Ni2Se3 in R-3c
functional: r2SCAN
formation energy: -0.30 eV per atom

TaNbCN in P3m1, Cl$_\text{N}$ center (site 3 of 3), substituted fraction x = 1/12
functional: r²SCAN+D3(BJ)-ATM
substitution energy: 4.85 eV

Ba$_2$AgIn$_2$ in C2/m
functional: rev-vdW-DF2
density of states within about 0.4 eV of the Fermi level: 0.584 states/eV per atom

FeCoGaSi in F$\bar{4}$3m
functional: PBEsol
remark: without LO-TO splitting
highest zone-center phonon: 307 cm⁻¹

ditantalum silicide (Ta$_2$Si) in I4/mcm, Mg$_\text{Ta}$ center, substituted fraction x = 1/16
functional: PET-OMAD-S (machine-learned potential)
substitution energy: 1.29 eV

W6SeS3 in Amm2
functional: rVV10
formation energy: 0.00 eV per atom

AcCd$_2$BiO$_6$ in R3, Ag$_\text{Cd}$ center (site 2 of 2), substituted fraction x = 1/6
functional: r2SCAN
substitution energy: 2.94 eV

Hf2Ta3VC6 in C2/m, neutral C vacancy (next to 3 Hf and 3 Ta), 36-atom cell
functional: HSE06
density of states within about 0.4 eV of the Fermi level: 0.234 states/eV per atom